r2SCAN+rVV10 run on Li₂(NH₃)₈Te₂ in P1̄ finished: 2p orbital population per N atom (occupied states) = 4.4, DOS-weighted average of E − E_VBM over occupied N 2p states = -6.05 eV, 1s orbital population per H atom (occupied states) = 0.5, DOS-weighted average of E − E_VBM over occupied H 1s states = -7.71 eV, 5s orbital population per Te atom (occupied states) = 1.9, DOS-weighted average of E − E_VBM over occupied Te 5s states = -9.97 eV